Calculated properties

formula; case; theory; theoretical band gap Eg [eV]; lab value
InP (indium phosphide); +0.75% uniaxial strain along [110]; GW (G0W0@LDA); 1.1; unstrained InP (zinc blende, F-43m): band gap 1.34 eV (300 K)